{"compound": "HfB₁₂", "space_group": "Fm3̄m, #225", "method": "r2SCAN+rVV10+SOC", "N(E) within ~0.4 eV of EF [states/eV per atom]": 0.093}
{"compound": "MoPt₂Si₃", "space_group": "Pmc2₁, #26", "system": "In on the Si site (InSi) (next to 1 Mo, 5 Pt and 2 Si), 1 in 12", "method": "DFT (PBEsol)", "N(E) within ~0.4 eV of EF [states/eV per atom]": 0.212}
{"compound": "Ca3Mg2Ga4", "space_group": "C2/m", "system": "neutral H interstitial, 27-atom cell", "method": "vdW-DF-cx", "N(E) within ~0.4 eV of EF [states/eV per atom]": 0.432}
{"compound": "rock-salt TaC", "space_group": "Fm3̄m, #225", "system": "Pt on the Ta site (PtTa), 1 in 16", "method": "DFT (PBEsol)", "N(E) within ~0.4 eV of EF [states/eV per atom]": 0.357}
{"compound": "Co₂Al₅", "space_group": "P6₃/mmc, #194", "system": "Sb on the Al site (SbAl) (next to 6 Al and 6 Co), 1 in 20", "method": "r2SCAN+SOC", "remark": "doubtful: the average over energy may be far from the value at the Fermi level itself, and can even change the other way", "N(E) within ~0.4 eV of EF [states/eV per atom]": 0.302}
{"compound": "MgNi₅AsP", "space_group": "C2/c, #15", "method": "HSE03", "N(E) within ~0.4 eV of EF [states/eV per atom]": 0.429}
{"compound": "Ca₃Mg₂Ag", "space_group": "C2/m, #12", "system": "neutral Mg on the Ca site (MgCa) (next to 3 Ag, 6 Ca and 5 Mg), 36-atom cell", "method": "HSE12", "N(E) within ~0.4 eV of EF [states/eV per atom]": 0.577}
{"compound": "NbPt₉Ga₂", "space_group": "P4/mmm, #123", "system": "Ge on the Ga site (GeGa), 1 in 4", "method": "HSEsol", "N(E) within ~0.4 eV of EF [states/eV per atom]": 0.278}
{"compound": "BaNi3Zn2", "space_group": "P6/mmm", "system": "neutral Ni-on-Zn antisite, 36-atom cell", "method": "HISS", "N(E) within ~0.4 eV of EF [states/eV per atom]": 0.289}
{"compound": "IrNi₂Ge", "space_group": "P4/mmm, #123", "method": "r2SCAN meta-GGA", "N(E) within ~0.4 eV of EF [states/eV per atom]": 0.786}
{"compound": "TaWS₂Se₂", "system": "As on the Se site (AsSe) (next to 1 Ta and 2 W) in a sheet, 1 in 12", "method": "HSE06 hybrid DFT", "N(E) within ~0.4 eV of EF [states/eV per atom]": 0.307}
{"compound": "Ti₅Mo₂C₇", "space_group": "R3̄m, #166", "system": "Si on the C site (SiC) (site 4 of 4), 14.3% Si", "method": "HSE06 hybrid DFT", "N(E) within ~0.4 eV of EF [states/eV per atom]": 0.310}
{"compound": "Ba₅P₃", "space_group": "P6₃/mcm, #193", "method": "DFT (PBEsol)", "N(E) within ~0.4 eV of EF [states/eV per atom]": 0.414}
{"compound": "Ti₈N₄O", "space_group": "P4̄m2, #115", "system": "P on the N site (PN) (site 2 of 3), 1 in 8", "method": "DFT (PBEsol)", "N(E) within ~0.4 eV of EF [states/eV per atom]": 0.624}
{"compound": "MgCu4Sn-type MgYNi₄", "method": "DFT (PBEsol)", "N(E) within ~0.4 eV of EF [states/eV per atom]": 0.848}
{"compound": "BaLa₄Mg", "space_group": "P4/mmm, #123", "method": "HSE06 hybrid DFT", "N(E) within ~0.4 eV of EF [states/eV per atom]": 1.129}